First-principles data

HSE06 hybrid DFT gives N on O's site near the interface of amorphous Al2O3 on amorphous InGaZnO4 (1.8 Å into the amorphous InGaZnO4 from interface 2, at a site bonded to 2 In + 2 Zn) (remark: one site in one model; a metastable level; includes a wider rearrangement of the stack; not converged with the cell's size; this method missed its lab check; includes rebonding) a mass-weighted displacement ΔQ between charge states +2 and +1 of 24.0 amu^½ Å.
PBEsol on HSE06+D3(BJ) geometries predicts that an O dangling bond (backed by one Hf) (charge +1; 2.5 Å into the amorphous HfO2 from the interface; nearest its centre are O at 0.0 Å, O at 1.4 Å and Hf at 2.0 Å) in a stack of a-HfO₂-coated WS₂ monolayer (remark: atoms' shifts narrowly missed their lab check; one small model of the interface; atoms move off their sites) has a defect-induced O 1s core-level binding energy shift (initial-state approximation, single atom at 3.4 Å from the defect centre, higher-valued of 2 groups there) of 0.18 eV, an initial-state O 1s XPS shift produced by the defect at a single atomic site 3.5 Å from its center of 0.00 eV, a defect-induced O 1s XPS binding energy shift in the initial-state approximation for the one atom of the lower-valued of 2 types located 3.6 Å from the center of the defect of 0.21 eV and a defect-induced O 1s core-level binding energy shift (initial-state approximation, single atom at 3.6 Å from the defect centre, higher-valued of 2 groups there) of 0.35 eV.
r2SCAN meta-GGA predicts that wurtzite ZnS with 33.3% Mg on the cation sublattice (σ = 0, Zn₃₂Mg₁₆S₄₈ SQS (one configuration), homogeneous P reversal, wurtzite → h-BN-like → inverted wurtzite) (remark: the same calculation in r2SCAN+rVV10 missed its lab check; real films switch at far lower fields) has a forward-switching intrinsic E_c, from the steepest gradient of the energy–polarization path of 31.5 MV/cm and a backward intrinsic coercive field (maximum-slope estimate from the switching path) of 31.5 MV/cm.
r2SCAN with a full core hole gives the O atom (of those within 4 Å) whose 1s level changes most at an O vacancy (charge 0) in amorphous In-Ga-Zn oxide (In:Ga:Zn = 1:2:1) (remark: such values missed their lab check; a learned potential made the glass; some sites include a lasting rearrangement of the glass) an O K-edge XAS onset shift vs. the same atom without the defect (mean of 32 sites) of -0.27 eV, an O K-edge absorption onset shift relative to the same atom without the defect, minimum over 32 sites of -1.20 eV, a defect-induced shift of the O K-edge XAS onset for the same atom (highest of 32 sites) of 0.25 eV, a 1σ scatter of the energy shift of the O K-edge XAS onset over 32 sites of 0.30 eV, an average defect-induced shift in the oxygen K-edge absorption onset over the 7 sites with 2 Ga and 1 Zn bonded neighbours, each referenced to the same atom without the defect of -0.13 eV and an average defect-induced shift in the oxygen K-edge absorption onset over the 3 sites with 2 In and 1 Ga bonded neighbours, each referenced to the same atom without the defect of -0.39 eV.
rev-vdW-DF2 predicts that N₂H₄(ads) → 2 NH₂(ads) on Ir(111) with 7.8 preadsorbed Cl atoms per nm² (slab cell with a surface area of 1.03 nm²) (remark: this method missed its lab check on clean surfaces' barriers; the search may have missed a lower arrangement of the layer; any barrier to entering the layer is left out; the saddle is mainly another motion than the bond's breaking) has a transition-state energy relative to the gas-phase reactant of -1.13 eV.
rev-vdW-DF2//r2SCAN+rVV10 predicts that the etch step (*O)3SiF + PF5(g) → (*O)2SiF2 + *OPF4 (PF5 breaking the Si-O back bond) on amorphous SiO₂ surface with a coverage of 4.1 OH/nm² (1.45 nm² slab cell, reaction at the Si with starting bonds of 1.58 Å to F and 1.60, 1.61 and 1.63 Å to O, of which the 1.60 Å one is cleaved) (remark: r2SCAN+rVV10 missed its lab check on barriers; one patch of a glass that a learned potential made; one site of one small amorphous model; the reference surface relaxed to a lower form; the surface is metastable, as it has a lower form) has a reaction barrier measured from the adsorbed initial state of 1.22 eV, a transition state energy E_TS referenced to the free reactants of 0.85 eV, a reverse barrier height of 0.69 eV and an effective barrier (largest energy rise from an earlier to a later state along the pathway) of 1.22 eV.
r2SCAN ΔSCF on r2SCAN+rVV10 geometries predicts that a surface Ga atom (bonded to 3 N, and to W of the adsorbate; 0.1 Å above the adsorbate-free surface's top heavy atom) beside reacted W(CO)6 (split into C6O5W (on Ga and N) and O (on Ga)) on bare GaN(10-10) (coverage 1.01 per nm²) (remark: its lab check passed, but had no case like this; its calibration, in a metal, may not carry over; other products may be lower) has an E_B(Ga 2p3/2) (adsorbate-free surface E_vac = 0, calibrated to one experimental line) of 1122.24 eV.
PBEsol on HSE06 geometries gives a palladium atom occupying an indium lattice site in cubic indium sesquioxide (charge 0, spin 1/2, on the In site with 6 O at a mean 2.18 Å, about Ci symmetry, nucleus: In with 6 O at 2.12 to 2.23 Å, 3.81 Å from the atom with the most spin, mean of 2 alike) (remark: the isotropic part lacks core polarization) a Fermi contact hyperfine parameter a of ¹¹⁵In of 20.6 MHz and a ¹¹⁵In dipolar hyperfine coupling T (A∥ = A_iso + 2T) of 0.49 MHz.
r2SCAN meta-GGA gives N on O's site next to a vacancy of Sc in cubic Sc2O3 in Ia-3 (charge +4, C1 symmetry, local vibrational mode: the 5th highest of 5 found about its light atoms) a modal KE fraction (O neighbour, 1.28 Å from defect N) of 0.39, a modal KE fraction (O neighbour, 1.25 Å from defect N) of 0.22, a modal KE fraction (O neighbour, 1.23 Å from defect N) of 0.18 and a mode kinetic energy fraction on the defect N of 0.17.
HSE06 hybrid DFT gives an oxygen interstitial neighboring a titanium atom occupying a gallium lattice site in β-gallia in C2/m, #12 (charge 0, spin 1/2, on the Ga site with 6 O at a mean 2.00 Å, about C1 symmetry, nucleus: Ti with 7 O at 1.92 to 2.22 Å, part of the defect, 1.93 Å from the atom with the most spin) (remark: transition-metal guests' couplings missed their lab check; this charge is never the stable one) a principal value of A(⁴⁷Ti) with the smallest magnitude of 5.30 MHz, an intermediate-magnitude principal value of the ⁴⁷Ti hyperfine tensor of 5.81 MHz, a largest-magnitude principal value of the ⁴⁷Ti hyperfine tensor of 6.30 MHz and an a_iso^core(⁴⁷Ti) of -1.37 MHz.
r2SCAN meta-GGA gives an O atom (bonded to 1 In and 2 Ga; 3.32 Å from the defect) at interstitial H (charge -1; as a hydroxyl; nearest metals Ga at 2.2 Å, Ga at 2.7 Å, Ga at 2.7 Å, Ga at 2.8 Å and In at 3.0 Å) in amorphous multicomponent oxide with In, Ga and Zn cations in a mole ratio of 1:4:1 (remark: not checked against measurements; a learned potential made the glass; metals trap two of the electrons, and in HSE06 such forms are almost never as stable as charge +1; includes a lasting rearrangement of the glass; without the cell's charged background, about 0.2 eV higher per unit of positive charge; with the core hole its sign may differ) an O 1s binding energy shift in the initial-state approximation, relative to the O mean in the pristine film of -0.86 eV and an initial-state ΔBE(O 1s) vs. the same atom without the defect of -0.15 eV.
optB88-vdW//rev-vdW-DF2 predicts that CH₂CH₂I on the (110) surface of molybdenum precovered with 10.7 CO species per nm² (slab cell with a surface area of 1.12 nm²) (remark: the same calculation in rev-vdW-DF2 missed its lab check on clean surfaces; an adsorbed state may be short-lived) has a ΔE_ads relative to the clean surface (positive = weaker adsorption) of 1.50 eV.
r2SCAN+rVV10 gives an O atom (in C8H10O2Ru; bonded to C; the higher in binding energy of 2 such) of the adsorbed product of the step Ru(dmbd)(CO)3 → Ru(dmbd)(CO)2* + CO* (dmbd = 2,3-dimethylbutadiene) on Pt(111) surface with a 1/4 ML (2×2) oxygen overlayer in fcc hollow sites (θ = 0.94 nm⁻²) (remark: the program warned about the relaxation's electronic state; the product may have lower forms) a bonded O–C distance of 1.17 Å and a height above the topmost non-hydrogen atom of the adsorbate-free surface of 1.7 Å.
RPBE on rescaled r2SCAN geometries predicts that a single F atom inserted into amorphous Ti₃₇Al₂₇C₃₆ (in one cell, at the most stable site, with nearby atoms Al 1.90, Ti 2.14, Ti 2.38 Å away, without zero-point energy) (remark: not checked against measurements; a site's energy may be too low, if the glass itself settled; a cell of the glass isn't fully settled; a most stable site has a host atom moved to another place, and a lower one may have been missed; a learned potential made the glass) has a lowest site solution energy per atom referenced to gaseous F₂ of -3.62 eV.
optB88-vdW//rev-vdW-DF2 predicts that Ti(CH3)Cl3 adsorbed on Al-terminated Al3Ti(110) precovered with 17.1 H per nm² (1.4 nm² cell) (remark: the same calculation in rev-vdW-DF2 missed its lab check on clean surfaces; the search may have missed a lower arrangement of the layer; it binds differently on the clean surface) has a ΔE_ads relative to the clean surface (positive = weaker adsorption) of 1.09 eV.
ωB97M-V//ωB97X-D3(BJ) predicts that gaseous Mn(OH)(hfac) (name: (hexafluoroacetylacetonato)(hydroxo)manganese) has a cation relaxation energy (E_relaxed − E_neutral geometry) of -1.10 eV.